DFT results

IPtSr2 in P21/m / DFT-HSE06 (remark: doubtful: it includes the strain energy of another functional's geometry) / formation energy: -1.22 eV/atom
Ca3Mg4Sc in P4/mmm / r²SCAN+D3(BJ) / formation energy: -0.06 eV/atom
YMoN3 in Pmc21 / DFT-HSE06 / formation energy: -0.91 eV/atom
NbO2 in P21/c / DFT (LDA) (remark: doubtful: it includes the strain energy of another functional's geometry) / formation energy: -2.98 eV/atom; vs measured: NbO2 (I41/a): formation enthalpy = -796.2 kJ/mol (298 K)